Calculated properties

gamma-Si3N4 (Fd-3m), under +5.4% shear between [001] and [110] | PBE+D3 | computed Eg: 2.63 eV; vs lab value: unstrained Si3N4 (γ, spinel, Fd-3m): band gap = 5.05 eV (direct)
indium chloride (In5Cl9) (R-3c), -1.2% biaxial strain parallel to (0001) | PBEsol (remark: doubtful) | hole effective mass (harmonic mean over directions): 2.196 m_e